Computed values

Calculations on the product complex of the gas-phase oxygen transfer Rh(acac)(cod) + N2O → RhO(acac)(cod) + N2 (singlet; acac: acetylacetonate, cod: 1,5-cyclooctadiene) with ωB97X-D3(BJ) (remark: spin-contaminated) yield a scissile N–O bond distance of 3.53 Å, a Mayer bond order (MBO) of the N–O bond cleaved during the reaction of 0.00, a Rh–O distance (bond formed in the reaction) of 1.87 Å and a MBO of the Rh–O bond that forms in the reaction of 1.00.